Mg4ScAg3 (Im-3m)
functional: r2SCAN
remark: doubtful: the cell and its end members may not have kept one structure
energy of mixing from MgSc and MgAg in the Pm-3m structure: 119.1 meV/atom

AgMg$_{4}$Sc$_{3}$ (No. 229)
functional: SCAN
remark: doubtful: it includes the strain energy of another functional's geometry
energy of mixing from MgSc and MgAg in the Pm-3m structure: 65.36 meV/atom